Simulation summary

1. (11-20) rhombohedral Sr₂BiI surface [R-3m, #166], d_slab = 9.7 Å: HSEsol computed electronic band gap 1.25 eV
2. antarcticite (CaH₁₂O₆Cl₂), O-site S (SO) (3-fold site), 1/12 substitution: DFT-r2SCAN ΔE_sub 3.27 eV
3. ZrReSe4 [P-1], neutral Se interstitial, 36-atom cell: optB88-vdW average DOS within approximately ±0.4 eV of the Fermi level 0.418 states/eV per atom
4. MgScCu2 [Fm-3m], (110) surface, 6.7 Å film: optB88-vdW average DOS within approximately ±0.2 eV of the Fermi level 0.721 states/eV per atom